Crystal  Case  Theory  Remark  Harmonic vibrational wavenumber ν̃ [cm-1]
α-cristobalite SiO2(101) with 4.9 single silanols per nm²  band of the rock of CH3 bonded to N (the 2nd highest in wavenumber of 4 such; one mode per cell) at the reacting site after the step Hf-O-H* + SiH(NMe2)3 → Hf-O-SiH(NMe2)2* + HNMe2 (earlier: HfCl4 binds at O-H and loses Cl as HCl, then H2O replaces the grafted group's Cl with OH, releasing HCl (three times)), 1.6 nm² cell  PBEsol  such values missed their lab check in r2SCAN+rVV10; the product may have lower forms  1220